Simulation summary

crystal; case; method; remark; core-level O 1s binding-energy shift (relative to its element's mean in the defect-free film) [eV]
amorphous In-Zn-O with In:Zn = 2:1; "O atom (neighbours In at 2.09 Å (which has 6 O), In at 2.14 Å (5 O), In at 2.22 Å (5 O); 2.62 Å from the defect) at interstitial H (charge -1; as H on metal; nearest metals Zn at 1.7 Å, In at 2.0 Å, Zn at 2.5 Å, In at 3.1 Å and In at 3.3 Å)"; HSE06 ΔSCF on r2SCAN geometries; "not checked against measurements; a learned potential made the glass; usually not the lowest form at this charge; includes a lasting rearrangement of the glass; without the cell's charged background, about 0.2 eV higher per unit of positive charge"; -0.75